[DFT (r2SCAN)] Mo3CrRh4 (space group I4/mmm) (remark: With all its spins parallel, the crystal lies 46 meV per spin above this order in r2SCAN, which is far more than in the model. So its spins don't follow the model, and none of these values can be relied on): mean spins by Hirshfeld partitioning (Cr) = 2.24 μB
[DFT (r2SCAN)] Ta2WFe (space group Fm-3m): mean spins by Hirshfeld partitioning (Fe) = 1.60 μB